DFT results

We ran DFT-HSE06 on a neutral Al vacancy (site 3 of 4) in In2Al2N3As (Pm) (pure-element reservoirs, 32-atom supercell) (remark: doubtful: it includes the strain energy of another functional's geometry) and found that its formation energy is 5.88 eV. We ran DFT (LDA) on TiMoMn4 (F-43m) and found that its density of states within about 0.4 eV of the Fermi level is 1.462 states/eV per atom. When the (110) LaY3In2 surface (Pmc2_1) (slab thickness = 9.3 Å) is calculated with BEEF-vdW, the density of states within about 0.2 eV of the Fermi level is 1.044 states/eV per atom. We ran DFT-HSE06 on the (010) InSeO3F surface (P2_1/m) (slab thickness = 10.2 Å) and found that its ionization potential is 7.88 eV.